{"formula": "hydroxylated monoclinic HfO2(-111), with 2.3 terminal OH and 2.3 bridging OH per nm², then modified (OH replaced by Cl: 0.8 per nm²)", "case": "recoil ejection of Cl from the surface, 1.31 nm² slab at 0 K, outermost Cl launched along the outward normal, 3 bonds to substrate Hf", "xc": "r²SCAN+rVV10 on r²SCAN geometries", "remark": "not checked against measurements", "energy cost of removing a neutral chlorine atom with all atomic positions fixed [eV]": 5.63}
{"formula": "Cl-modified TiN(100) (1.4 Cl nm⁻² added to the bare surface)", "case": "recoil ejection of Cl from the surface, 0.71 nm² slab at 0 K, outermost Cl launched along the outward normal, 1 bond to substrate Ti", "xc": "RPBE on r²SCAN geometries", "remark": "not checked against measurements", "energy cost of removing a neutral chlorine atom with all atomic positions fixed [eV]": 4.12}
{"formula": "Si(110), with one H on each top Si atom, then modified (added H: 4.8 per nm²)", "case": "recoil ejection of SiH3 from the surface, whole SiH₃ group kicked along the outward surface normal, 1 Si–Si bond to the surface, group's Si atom 0.97 Å below the topmost atom, 1.25 nm² cell, 0 K", "xc": "RPBE on r²SCAN geometries", "remark": "the same calculation in r2SCAN missed its lab check on differences between elements' cohesive energies", "rigid separation energy of neutral SiH₃ from the surface (no atoms relaxed) [eV]": 2.54}
{"formula": "Si0.5Ge0.5(100)-(2×1), with one H on each dimer atom", "case": "recoil ejection of H from the surface, kick along the outward normal to the H atom, which has 1 H-Ge bond to the surface and is outermost, 1.22 nm² cell at 0 K", "xc": "HSE06 on r²SCAN geometries", "remark": "not checked against measurements", "energy cost of removing a neutral hydrogen atom with all atomic positions fixed [eV]": 3.15}
{"formula": "α-cristobalite SiO2(101) with 4.9 Si-CH3 per nm²", "case": "recoil ejection of O from the surface, PKA: O with 2 O–Si bonds to the surface, depth from topmost atom: 2.45 Å, direction: outward normal, cell: 1.63 nm², temperature: 0 K", "xc": "r²SCAN+rVV10 on r²SCAN geometries", "remark": "not checked against measurements", "energy cost of removing a neutral oxygen atom with all atomic positions fixed [eV]": 9.58}
{"formula": "initially clean Ru(0001) with 1.3 Cl atoms added per nm²", "case": "recoil ejection of Cl from the surface, 0.76 nm² slab at 0 K, outermost Cl launched along the outward normal, 3 bonds to substrate Ru", "xc": "PBEsol on r²SCAN geometries", "remark": "the same calculation in r2SCAN missed its lab check on differences between elements' cohesive energies", "energy cost of removing a neutral chlorine atom with all atomic positions fixed [eV]": 4.28}
{"formula": "clean (100) surface of aluminum", "case": "recoil ejection of Al from the surface, kick 25° from the outward normal at a random open azimuth to the Al atom, which has 8 Al-Al bonds to the surface and is outermost, 1.27 nm² cell at 0 K", "xc": "DFT-r2SCAN", "remark": "this method missed its lab check on differences between elements' cohesive energies", "energy cost of removing a neutral aluminum atom with all atomic positions fixed [eV]": 4.20}
{"formula": "clean (110) surface of copper", "case": "recoil ejection of Cu from the surface, kick along the outward normal to the Cu atom, which has 7 Cu-Cu bonds to the surface and is outermost, 0.72 nm² cell at 0 K", "xc": "r²SCAN+rVV10 on r²SCAN geometries", "remark": "the same calculation in r2SCAN missed its lab check on differences between elements' cohesive energies", "energy cost of removing a neutral copper atom with all atomic positions fixed [eV]": 4.48}
{"formula": "fluorinated α-Al2O3(0001), with 5.1 terminal F and 5.1 bridging F per nm²", "case": "recoil ejection of AlF from the surface, kick along the outward normal to the group AlF as a whole, which has 2 Al-O and 1 Al-F bonds to the surface and whose Al lies 1.61 Å below the highest atom, 1.37 nm² cell at 0 K", "xc": "r²SCAN+rVV10 on r²SCAN geometries", "remark": "not checked against measurements", "rigid separation energy of neutral AlF from the surface (no atoms relaxed) [eV]": 10.91}
{"formula": "β-Si₃N₄(0001) with OH and NH coverages of 6.0 and 6.0 nm⁻²", "case": "recoil ejection of OH from the surface, kick along the outward normal to the group OH as a whole, which has 1 O-Si bond to the surface and whose O is outermost, 1.50 nm² cell at 0 K", "xc": "PBEsol on r²SCAN geometries", "remark": "not checked against measurements", "rigid separation energy of neutral OH from the surface (no atoms relaxed) [eV]": 6.26}
{"formula": "bare 4H-SiC(11-20)", "case": "recoil ejection of C from the surface, 1.07 nm² slab at 0 K, outermost C launched along the outward normal, 3 bonds to substrate Si", "xc": "r²SCAN+rVV10 on r²SCAN geometries", "remark": "not checked against measurements", "energy cost of removing a neutral carbon atom with all atomic positions fixed [eV]": 9.29}
{"formula": "fluorinated monoclinic ZrO2(001), with 7.5 bridging F per nm²", "case": "recoil ejection of O from the surface, PKA: O with 2 O–Zr bonds to the surface, depth from topmost atom: 0.22 Å, direction: outward normal, cell: 1.07 nm², temperature: 0 K", "xc": "r²SCAN+rVV10 on r²SCAN geometries", "remark": "not checked against measurements", "energy cost of removing a neutral oxygen atom with all atomic positions fixed [eV]": 9.43}
{"formula": "bare Ag(111)", "case": "recoil ejection of Ag from the surface, kick along the outward normal to the Ag atom, which has 9 Ag-Ag bonds to the surface and is outermost, 0.86 nm² cell at 0 K", "xc": "DFT-r2SCAN", "remark": "this method missed its lab check on differences between elements' cohesive energies", "energy cost of removing a neutral silver atom with all atomic positions fixed [eV]": 3.47}
{"formula": "monolayer of MoS2, then modified (added O: 5.7 per nm²)", "case": "recoil ejection of MoO6S from the surface, MoO₆S recoiling as a unit along the outward normal, bound to the surface by 1 Mo–O bond, its Mo initially 2.66 Å below the uppermost atom, 1.40 nm² supercell at 0 K", "xc": "r²SCAN+rVV10 on r²SCAN geometries", "remark": "not checked against measurements", "rigid separation energy of neutral MoO₆S from the surface (no atoms relaxed) [eV]": 3.45}
{"formula": "bare rutile SnO2(110)", "case": "recoil ejection of O from the surface, kick along the outward normal to the O atom, which has 2 O-Sn bonds to the surface and is outermost, 1.29 nm² cell at 0 K", "xc": "RPBE on r²SCAN geometries", "remark": "not checked against measurements; not converged with the k-mesh", "energy cost of removing a neutral oxygen atom with all atomic positions fixed [eV]": 4.88}
{"formula": "Ge(111) with a monolayer of Cl in on-top sites (one per top-layer Ge)", "case": "recoil ejection of Cl from the surface, 1.25 nm² slab at 0 K, outermost Cl launched along the outward normal, 1 bond to substrate Ge", "xc": "PBEsol on r²SCAN geometries", "remark": "the same calculation in r2SCAN missed its lab check on differences between elements' cohesive energies", "energy cost of removing a neutral chlorine atom with all atomic positions fixed [eV]": 3.75}